amorphous InGaZnO4 (cooled at 270 K/ps), O atom (bonded to 1 In, 1 Ga and 2 Zn; to 1 In, 1 Ga and 1 Zn without the defect; 3.09 Å from the defect) at interstitial H (charge -1; as H on metal; nearest metals Ga at 1.6 Å, Ga at 2.0 Å, In at 2.6 Å, Zn at 3.5 Å and Zn at 3.5 Å) by r2SCAN (remark: such values missed their lab check; a learned potential made the glass; usually not the lowest form at this charge) -> ¹⁷O quadrupolar coupling constant C_Q 2.33 MHz, EFG tensor asymmetry 0.58